Calculated properties

Formula  Space group  System  Method  Remark  Result
reaction of gaseous Ni(CH2CHCH2)2 with 2 Si2H6(g) to give solid NiSi2, 2 SiH3CH2CHCH2(g) and 3 H2(g)  -  -  RPBE//rev-vdW-DF2  this method missed its lab check, putting depositions too far uphill  ΔE_elec of reaction -2.21 eV; free energy change of the reaction at 200 °C, 1 bar of each gas -3.29 eV; free energy change of the reaction at 300 °C, 1 bar of each gas -3.51 eV; free energy change of the reaction at 400 °C, 1 bar of each gas -3.72 eV
amorphous indium gallium zinc oxide with an atomic ratio of In:Ga:Zn = 1:4:1  -  In atom (with a share of the trapped electrons; neighbours O at 2.11, 2.30, 2.44 and 2.55 Å; nearest metal Ga at 2.75 Å; 3.47 Å from the defect) at interstitial H (charge -1; as a hydroxyl; nearest metals Ga at 2.5 Å, Zn at 2.7 Å, In at 2.7 Å, Ga at 3.0 Å and In at 3.0 Å)  LAK ΔSCF on r²SCAN geometries  not checked against measurements; a learned potential made the glass; it may ionize in a larger cell; metals trap two of the electrons, and in HSE06 such forms are almost never as stable as charge +1; includes a lasting rearrangement of the glass; without the cell's charged background, about 0.2 eV higher per unit of positive charge  In 3d BE shift vs. mean In BE of the defect-free film -0.71 eV
amorphous Ga-Zn oxide (Ga:Zn = 1:2)  -  O atom (bonded to 2 Ga and 2 Zn; 3.69 Å from the defect) at an O vacancy holding one H (charge -1; as H on metal; the missing O was bonded to 1 Ga and 2 Zn; nearest metals Zn at 1.4 Å, Ga at 1.6 Å, Zn at 2.3 Å, Zn at 3.2 Å and Zn at 3.3 Å)  HSE06 on r²SCAN geometries  such values missed their lab check; a learned potential made the glass; metals trap two of the electrons, and in HSE06 such forms are almost never as stable as charge +1  ¹⁷O NMR quadrupolar coupling parameter C_Q 2.32 MHz
reaction Hf(N(CH3)2)3(Cp)* → Hf(N(CH3)2)2(Cp)* + N(CH3)2* on Si-terminated HfSi(210) (axes b < c < a)  -  -  rev-vdW-DF2  DFT didn't follow the whole path  stretched Hf-N bond length in the TS geometry (bond breaking) 3.20 Å; rigid-slab imaginary frequency at the first-order saddle point, given as a positive number 57 cm-1; net charge on the adsorbate at the saddle point (Bader partitioning) -0.28 e; ZPE correction to E_a,fwd 0.02 eV
reaction Al(N(CH3)2)(acac)* → Al(acac)* + N(CH3)2* on Al/Cu-terminated θ-CuAl2(101)  -  acac: acetylacetonate  RPBE//rev-vdW-DF2  the top lies below the separated reactants or products  E_a from the adsorbed reactant 0.28 eV
HfSiO4  I41/amd  C migration by the interstitial mechanism, path: the lowest for long-range travel along one line, charge +4  HSE06  a rival form or path lies close; not checked against measurements  lowest principal value of the migration dipole tensor, P_saddle − ⟨P_ground⟩ with the ground state averaged over its orientations (positive when it dilates the lattice) -12.3 eV; ΔP_2 (ΔP_1 ≤ ΔP_2 ≤ ΔP_3), principal values of the saddle-point elastic dipole minus the orientation-averaged ground-state dipole, positive = expansive 5.4 eV; maximum eigenvalue of the elastic dipole difference P_saddle − ⟨P_gs⟩, with ⟨ ⟩ the average over orientations (positive = expansive) 11.1 eV
step HCl* → Cl* + H* on the Si-terminated PtSi(011) surface, axes b < a < c, with a Pt precoverage of 7.6 nm⁻²  -  in-plane cell area 1.58 nm²  optB88-vdW//rev-vdW-DF2  the same calculation in rev-vdW-DF2 missed its lab check on clean surfaces' barriers; the surface itself rearranges; the layer rearranges into a lower form than its reference; the layer has a lower arrangement that the search missed; the saddle has no imaginary mode on a rigid slab  E_TS − E(separately adsorbed products) 1.50 eV
OsAl  Pm-3m  Co-on-Os substitution  r²SCAN  not checked against measurements  dissolution energy of Co with elemental bulk Co and Os as reference states 0.00 eV
monoclinic HfO2  P21/c  La on Hf's site next to interstitial Li, charge +2, spin 1, about C1 symmetry, nucleus: O with 2 Hf at 2.05 to 2.10 Å, 1 O at 2.10 Å and 1 La at 2.35 Å, 3.31 Å from the atom with the most spin  r²SCAN on HSE06 geometries  -  oxygen-17 quadrupole coupling constant (QCC) -7.16 MHz; integrated spin magnetization in the atom's Voronoi volume 0.449 electrons
the reaction Ru(dmpd)2* → Ru(CH3C(CH)CHC(CH2)CH3)(dmpd)* + H* on Ru(10-15) precovered with 1.2 dmpd per nm²  -  1.69 nm² cell, dmpd: 2,4-dimethylpentadienyl  rev-vdW-DF2  this method missed its lab check on clean surfaces' barriers; an adsorbed state may be short-lived  E_a from the adsorbed reactant 0.25 eV
(0001) surface of 4H-SiC with every top-layer Si capped by a single H  -  recoil ejection of SiH from the surface, kick 25° from the outward normal at a random open azimuth to the group SiH as a whole, which has 3 Si-C bonds to the surface and whose Si lies 1.49 Å below the highest atom, 0.98 nm² cell at 0 K, one trajectory after a recoil of 14.91 eV  r²SCAN molecular dynamics  -  surface-normal KE of SiH at 6.51 fs 10.13 eV; surface-normal KE of SiH at 12.6 fs 6.89 eV; surface-normal KE of SiH at 21.88 fs 3.59 eV; surface-normal KE of SiH at 32.69 fs 2.23 eV; surface-normal KE of SiH at 47.35 fs 1.34 eV; surface-normal KE of SiH at 64.85 fs 1.17 eV
Ir(001)/P4mm-PbZr0.5Ti0.5O3(001)/Ir(001) junction in short circuit  -  17 cation planes thick, ending in PbO, ordered alloy, fcc Ir strained to fit the film, abrupt single-domain model  RPBE on r²SCAN+rVV10 geometries  not checked against measurements  internal electric field along the film normal (positive along the polarization) 0.2 MV/cm
hexagonal gallium mononitride  -  Ag-on-Ga substitution, charge +1, spin 3/2, about C3v symmetry, nucleus: N with 4 Ga at 1.93 to 1.96 Å, 4.93 Å from the atom with the most spin, mean of 6 alike  DD-PBE0 on HSE06 geometries  -  ¹⁴N Fermi contact hyperfine constant 0.86 MHz; ¹⁴N dipolar HFCC A_dip (A∥ = A_iso + 2A_dip) 0.69 MHz; ¹⁴N quadrupole coupling constant e²qQ/h 0.18 MHz; integrated spin magnetization in the atom's Voronoi volume 0.036 electrons
hydroxylated (010) face of beta-Ga2O3 bearing 5.8 terminal and 5.8 bridging OH groups per square nanometer  -  surface O atom (bonded to 2 Ga, and to Ti of the adsorbate; 1.8 Å below the adsorbate-free surface's top heavy atom) beside the adsorbed product of the step O-H* + TiCl4 → O-TiCl3* + HCl, at a coverage of 0.73/nm²  r²SCAN on r²SCAN+rVV10 geometries  the product may have lower forms  Bader effective charge of oxygen in the ground state -1.21 e; atoms-in-molecules (AIM) charge on O with the core vacancy present and its charge counted -0.77 e
Ge vacancy near the interface of coherently strained Si0.5Ge0.5 on a Si(001) substrate  -  distance from interface 1 into Si0.5Ge0.5 = 2.1 Å, 4 bonds to Si  HSE06  one site in one model; a nearby site is lower; a lower state of another sort isn't counted; not converged with the cell's size; this method missed its lab check; includes rebonding  configuration coordinate displacement ΔQ for the -1/-2 transition 8.5 amu^½ Å
zincblende gallium monoarsenide  F-43m  Au-on-Ga substitution, charge +1, spin 3/2, about C3v symmetry, nucleus: As with 3 Ga at 2.46 to 2.47 Å and 1 Au at 2.53 Å, 2.53 Å from the atom with the most spin  HSE06  the ground state is unsure; rough, as it's sensitive to the k-mesh  ⁷⁵As nuclear quadrupole coupling constant 92.9 MHz; quadrupolar asymmetry parameter η_Q 0.00